{"compound": "zincblende silicon carbide", "system": "N_{C}-V_{C} pair, 3C polytype, charge 0, spin 1/2, about Cs symmetry, nucleus: C with 4 Si at 1.87 to 2.02 Å, 3.43 Å from the atom with the most spin, mean of 2 alike", "method": "hybrid DFT (HSE06)", "principal ¹³C hyperfine value (smallest in size) [MHz]": 36.5, "principal ¹³C hyperfine value (middle in size) [MHz]": 36.8, "principal ¹³C hyperfine value (largest in size) [MHz]": 50.9, "core-polarization part of the isotropic ¹³C hyperfine coupling [MHz]": -4.56}